MnO12V5 [C2]; r²SCAN+U; second-order elastic constant C46: -5.0 GPa